Calculated properties

1. H2 adsorbed on Mo(321) precovered with 2.4 (Cp) per nm², 1.67 nm² cell: optB88-vdW//rev-vdW-DF2 (remark: the same calculation in rev-vdW-DF2 missed its lab check on clean surfaces; the layer has a lower arrangement that the search missed) adsorption energy, with more negative values meaning stronger binding -0.41 eV
2. N2 on NH-precovered Ir(211) (9.1 NH/nm²), A = 1.09 nm²: r2SCAN+rVV10//rev-vdW-DF2 (remark: the same calculation in rev-vdW-DF2 missed its lab check on clean surfaces; the layer rearranges into a higher form than its reference, and a lower one may exist) adsorption energy, with more negative values meaning stronger binding -0.43 eV, change in E_ads with respect to the pristine surface (positive = less strongly bound) 0.70 eV
3. CH3CH2I(ads) on Ru(0001) at a preadsorbed 1,5-COD coverage of 1.3 nm⁻², 1.59 nm² cell, cod: 1,5-cyclooctadiene: r2SCAN+rVV10//rev-vdW-DF2 (remark: the same calculation in rev-vdW-DF2 missed its lab check on clean surfaces) adsorption energy, with more negative values meaning stronger binding -1.40 eV